Calculated properties

| Crystal | Case | Functional | Isotropic ¹³C hyperfine coupling a [MHz] | Axial ¹³C hyperfine coupling b (A∥ = a + 2b) [MHz] | Net spin on the atom (in its Voronoi cell) [electrons] | Net s spin on the atom (in its PAW sphere) [electrons] | Net p spin on the atom (in its PAW sphere) [electrons] |
|---|---|---|---|---|---|---|---|
| 4H-silicon carbide | interstitial oxygen atom neighboring a carbon interstitial, 4H polytype, charge +1, spin 1/2, about Cs symmetry, nucleus: C with 1 O at 1.46 Å, 1 C at 1.48 Å and 2 Si at 1.86 Å, 1.48 Å from the atom with the most spin | HSE06 | -21.0 | 4.05 | 0.036 | -0.003 | 0.004 |